Computed values

[r2SCAN+rVV10] bare Ru(0001) surface, reaction [C8H17S]* + Ru(EtCp)2 → EtCp* + [C8H17S]Ru(EtCp) (Ru(EtCp)2 = bis(ethylcyclopentadienyl)ruthenium) at a full inhibitor layer of 1-octanethiol (bound by OctSH → C8H17S* + ½ H2; 5.7 per nm²), in-plane cell area 1.57 nm² (remark: not checked against measurements; an inhibitor lifts off the surface, over an unknown barrier; from a constrained structure, not a true saddle): TS energy relative to separated reactants = 7.63 eV, ΔE‡ (from the adsorbed state) = 8.08 eV
[transition-state theory on r2SCAN+rVV10] clean TiN (100) facet, H2 adsorbed on a full inhibitor layer of trichloro(propyl)silane (bound by Si(nPr)Cl3 → SiC3H7Cl2* + Cl*; 1.7 per nm²), supercell area 1.78 nm², p_gas = 10 Pa (remark: this method missed its lab check on layers' densities and losses): base-10 logarithm of the equilibrium fractional coverage of the intact adsorbate at 250 °C, without reactions = -7.4
[rev-vdW-DF2//r2SCAN+rVV10] bare Cu(111) surface, bis(2,4-dimethylpentadienyl)ruthenium adsorbed on a full inhibitor layer of butanethiol (bound by BuSH → C4H9S* + ½ H2; 6.1 per nm²), less one molecule per cell,, in-plane cell area 1.48 nm² (remark: not checked against measurements): molecular adsorption energy (negative if bound) = -0.53 eV
[transition-state theory on HSE06-D3(BJ)//r2SCAN+rVV10] Cl-terminated monoclinic HfO₂(1̄11) (2.3 terminal and 6.9 bridging Cl nm⁻²), reaction Cl* + Hf(NEtMe)4 → NEtMe* + HfCl(NEtMe)3 (Hf(NEtMe)4 = tetrakis(ethylmethylamido)hafnium), supercell area 1.31 nm², p_gas = 10 Pa (remark: r2SCAN+rVV10 missed its lab check on sticking probabilities; includes the strain of a crowded layer): Arrhenius activation energy Ea with the adsorbed state as initial state, T = 250 °C = 1.71 eV, common logarithm of the forward reaction rate coefficient (per second, from the adsorbed state) at 250 °C = -7.0, log10 kr (reverse reaction, kr in s⁻¹) at 250 °C = -5.5, log10 of the reactive sticking probability at 250 °C = -17.5